Compound, System, Method, Remark, Result
supported Pt_4 cluster on a single layer of MoSe₂, "lowest-energy geometry found, no chemical reaction with the support", DFT-PBEsol, the same calculation in r2SCAN+rVV10 missed its lab check; the program warned about an electronic state, "average binding energy per atom of the supported cluster, free-atom reference (positive = bound) 4.17 eV"
a 4-atom Nb cluster on bare monoclinic HfO2(-111), "lowest form found, unreacted with the surface", HSE06+D3(BJ)//r²SCAN+rVV10, the same calculation in r2SCAN+rVV10 missed its lab check, "average binding energy per atom of the supported cluster, free-atom reference (positive = bound) 4.72 eV; fragmentation energy into adsorbed clusters of 2 and 2 atoms 2.97 eV"
"6-atom Mn cluster on CH₃-terminated Si(111), with one CH₃ per top-layer Si atom", "lowest-energy geometry found, no chemical reaction with the support", DFT-PBEsol, the same calculation in r2SCAN+rVV10 missed its lab check; may include a change of the surface itself; rests on an intact structure that is metastable against reacting with the surface; a cluster changed between flat and heaped in this method; its magnetic state differs between methods; the flat form isn't level, "average binding energy per atom of the supported cluster, free-atom reference (positive = bound) 1.94 eV; fragmentation energy into adsorbed clusters of 3 and 3 atoms 5.93 eV"
W_6 cluster on hydroxylated α-Al₂O₃(0001) with 15.3 bridging OH groups per nm², "lowest-energy geometry found, no chemical reaction with the support", HSE06+D3(BJ)//r²SCAN+rVV10, the same calculation in r2SCAN+rVV10 missed its lab check; rests on an intact structure that is metastable against reacting with the surface, "average binding energy per atom of the supported cluster, free-atom reference (positive = bound) 4.60 eV; fragmentation energy into adsorbed clusters of 4 and 2 atoms 6.32 eV"